Calculated properties

amorphous InGaZnO4 (a-InGaZnO4), O atom (bonded to 2 In, 1 Ga and 1 Zn; 3.21 Å from the defect) at an O vacancy holding one H (charge +1; as H on metal; the missing O was bonded to 2 Ga and 1 Zn; nearest metals Zn at 2.2 Å, Ga at 2.2 Å, Ga at 2.4 Å, Zn at 2.8 Å and Ga at 3.2 Å)
functional: r2SCAN
remark: not checked against measurements; a learned potential made the glass; without the cell's charged background, about 0.2 eV higher per unit of positive charge; with the core hole its sign may differ
initial-state O 1s binding-energy shift (relative to its element's mean in the defect-free film): 0.24 eV
initial-state O 1s binding-energy shift (relative to the same atom without the defect): 0.23 eV

amorphous In-Ga-Zn-O (In:Ga:Zn = 2:1:1), O atom (bonded to 2 In and 1 Ga; 3.41 Å from the defect) at interstitial H (charge +1; as a hydroxyl; nearest metals Zn at 2.3 Å, In at 2.6 Å, In at 2.7 Å, In at 2.9 Å and In at 2.9 Å)
functional: r2SCAN
remark: not checked against measurements; a learned potential made the glass; without the cell's charged background, about 0.2 eV higher per unit of positive charge; with the core hole its sign may differ
initial-state O 1s binding-energy shift (relative to its element's mean in the defect-free film): 0.06 eV
initial-state O 1s binding-energy shift (relative to the same atom without the defect): 0.24 eV